Simulation summary

[HISS + one-dimensional multiphonon theory with HSE06 coupling] InGaZnO4 in P2/m, Sn on In's site next to a vacancy of Zn, with its cations ordered, on the In site with 6 O neighbours at a mean 2.19 Å, net spin 1 μB at charge 0 and 0 μB at charge -1 (remark: one charge is never the lowest (negative U); such values missed their lab check badly, and real capture can be far faster): direct multiphonon electron capture cross-section at 300 K, charge state 0 = 2e-19 cm²
[DD-r²SCAN + one-dimensional multiphonon theory with HSE06 coupling] monoclinic HfO₂ in P2₁/c, nickel interstitial, net magnetization 0 μB (q = +2), 1 μB (q = +1) (remark: a lower electronic state was found; the host also self-traps holes; such values missed their lab check badly, and real capture can be far faster): direct non-radiative multiphonon capture cross-section for holes at 300 K, defect initially in charge state +1 = 1.7e-23 cm²
[r²SCAN + one-dimensional multiphonon theory with HSE06 coupling] ZnO, substitutional technetium impurity at the zinc site, total spin moment of 3 μB in the +2 charge state and 4 μB in the +1 charge state, with a metastable structure in the +2 charge state (remark: from an extrapolated curve; such values missed their lab check badly, and real capture can be far faster): direct multiphonon electron capture cross-section at 300 K, charge state +2 = 2e-16 cm²
[HSE06 + one-dimensional multiphonon theory] bixbyite In₂O₃, substitutional magnesium impurity at the indium site, In site with 6 O ligands, mean bond length 2.19 Å, net spin moment 1 μB when the charge is 0 and 0 μB when it is -1, metastable geometry at charge -1 (remark: the same atoms are lower as another defect; such values missed their lab check badly, and real capture can be far faster): direct multiphonon electron capture cross-section at 300 K, charge state 0 = 2.2e-18 cm², direct multiphonon electron capture cross-section at 150 K, charge state 0 = 2.5e-18 cm², direct multiphonon electron capture cross-section at 450 K, charge state 0 = 1.9e-18 cm², electron trapping coefficient at 300 K via direct multiphonon emission, trap charge state 0 prior to capture = 5.5e-11 cm³/s, local Arrhenius activation energy of the electron-capture cross-section σn at about 300 K, trap charge 0 before capture = -0.01 eV
[HISS + one-dimensional multiphonon theory with HSE06 coupling] α-Al₂O₃, complex of an oxygen monovacancy and a substitutional carbon impurity at the oxygen site, net magnetization 0 μB (q = 0), 1 μB (q = -1) (remark: a lower electronic state was found; such values missed their lab check badly, and real capture can be far faster): direct multiphonon electron capture cross-section at 300 K, charge state 0 = 1.2e-20 cm²
[HISS + one-dimensional multiphonon theory with HSE06 coupling] CuAu-I ordered In₀.₅Ga₀.₅As, arsenic-on-gallium antisite defect, net magnetization 1 μB (q = +1), 0 μB (q = 0) (remark: such values missed their lab check badly, and real capture can be far faster): direct multiphonon electron capture cross-section at 300 K, charge state +1 = 1.2e-13 cm²
[HISS + one-dimensional multiphonon theory with HSE06 coupling] low quartz (SiO₂), complex of a substitutional phosphorus impurity at the silicon site and a substitutional magnesium impurity at the silicon site, net magnetization 1 μB (q = +2), 0 μB (q = +1) (remark: it has rearranged away from the named sites; the repulsion is overstated; such values missed their lab check badly, and real capture can be far faster): direct non-radiative multiphonon capture cross-section for holes at 300 K, defect initially in charge state +1 = 1.4e-24 cm²
[HSE06 + one-dimensional multiphonon theory] baddeleyite (ZrO₂), carbon interstitial, total spin moment of 1 μB in the -3 charge state and 0 μB in the -4 charge state, with a metastable structure in the -4 charge state (remark: one charge is never the lowest (negative U); the same atoms are lower as another defect; the repulsion is overstated; such values missed their lab check badly, and real capture can be far faster): direct multiphonon electron capture cross-section at 300 K, charge state -3 = 1.6e-19 cm², direct multiphonon electron capture cross-section at 150 K, charge state -3 = 5.3e-21 cm², direct multiphonon electron capture cross-section at 450 K, charge state -3 = 7.1e-19 cm², electron trapping coefficient at 300 K via direct multiphonon emission, trap charge state -3 prior to capture = 1e-12 cm³/s, local Arrhenius activation energy of the electron-capture cross-section σn at about 300 K, trap charge -3 before capture = 0.11 eV
[HISS + one-dimensional multiphonon theory with HSE06 coupling] AlN, substitutional yttrium impurity at the aluminum site, net magnetization 1 μB (q = +1), 0 μB (q = 0) (remark: such values missed their lab check badly, and real capture can be far faster): direct non-radiative multiphonon capture cross-section for holes at 300 K, defect initially in charge state 0 = 3.5e-16 cm²
[HISS + one-dimensional multiphonon theory with HSE06 coupling] tetragonal SrTiO3 in I4/mcm, Ag on Ti's site, net spin 0 μB at charge +1 and 1 μB at charge 0 (remark: the same atoms are lower as another defect; one charge is never the lowest (negative U); the carrier changes its orbital on the way; depends on the cell's size; may include a distortion of the host itself; from an extrapolated curve; other routes probably dominate; such values missed their lab check badly, and real capture can be far faster): direct multiphonon electron capture cross-section at 300 K, charge state +1 = 5.2e-21 cm²
[r²SCAN + one-dimensional multiphonon theory with HSE06 coupling] GaN, complex of a nitrogen monovacancy and a substitutional manganese impurity at the gallium site, total spin moment of 4 μB in the +1 charge state and 5 μB in the 0 charge state, with a metastable structure in the +1 charge state (remark: from an extrapolated curve; such values missed their lab check badly, and real capture can be far faster): direct non-radiative multiphonon capture cross-section for holes at 300 K, defect initially in charge state 0 = 1.6e-16 cm²
[HSE06 + one-dimensional multiphonon theory] beta-Si₃N₄ in P6₃/m, substitutional gold impurity at the silicon site, net magnetization 1 μB (q = 0), 0 μB (q = -1) (remark: the spin is unsure; from an extrapolated curve; depends on where the coupling is taken; such values missed their lab check badly, and real capture can be far faster): direct non-radiative multiphonon capture cross-section for holes at 300 K, defect initially in charge state -1 = 1.2e-14 cm², direct non-radiative multiphonon capture cross-section for holes at 450 K, defect initially in charge state -1 = 1.3e-14 cm², direct multiphonon hole capture coefficient at 300 K for the defect in charge state -1 = 1.4e-07 cm³/s, local Arrhenius activation energy of the cross-section for capturing a hole at charge -1, near 300 K = 0.00 eV
[DD-r²SCAN + one-dimensional multiphonon theory with HSE06 coupling] 4H-SiC in P6₃mc, complex of a carbon monovacancy and a substitutional phosphorus impurity at the carbon site, one C(h) and one C(k) site, total magnetic moment 1 μB in charge state +2 and 0 μB in charge state +1, metastable configuration for charge +2 (remark: such values missed their lab check badly, and real capture can be far faster): direct non-radiative multiphonon capture cross-section for holes at 300 K, defect initially in charge state +1 = 3.4e-18 cm²
[HISS + one-dimensional multiphonon theory with HSE06 coupling] InP, substitutional rhenium impurity at the indium site, net magnetization 2 μB (q = +2), 1 μB (q = +1) (remark: other routes probably dominate; such values missed their lab check badly, and real capture can be far faster): direct non-radiative multiphonon capture cross-section for holes at 300 K, defect initially in charge state +1 = 3e-21 cm²
[HISS + one-dimensional multiphonon theory with HSE06 coupling] cuprite Cu₂O, substitutional chlorine impurity at the oxygen site, total spin moment of 1 μB in the 0 charge state and 0 μB in the -1 charge state, with a metastable structure in the -1 charge state (remark: it has rearranged away from the named sites; one charge is never the lowest (negative U); such values missed their lab check badly, and real capture can be far faster): direct multiphonon electron capture cross-section at 300 K, charge state 0 = 3.8e-18 cm²
[HSE06 + one-dimensional multiphonon theory] rutile SnO₂, substitutional yttrium impurity at the tin site, net magnetization 1 μB (q = 0), 0 μB (q = -1) (remark: other routes probably dominate; such values missed their lab check badly, and real capture can be far faster): direct multiphonon electron capture cross-section at 300 K, charge state 0 = 3.2e-22 cm², direct multiphonon electron capture cross-section at 150 K, charge state 0 = 5.6e-23 cm², direct multiphonon electron capture cross-section at 450 K, charge state 0 = 1.1e-21 cm², electron trapping coefficient at 300 K via direct multiphonon emission, trap charge state 0 prior to capture = 7.9e-15 cm³/s, local Arrhenius activation energy of the electron-capture cross-section σn at about 300 K, trap charge 0 before capture = 0.08 eV